Simulation summary

CdHgSe2 [P-4m2]; PET-MAD-S 1.6 (machine-learned potential); excess enthalpy over a mechanical mixture of F-43m CdSe and F-43m HgSe: 1.439 meV/atom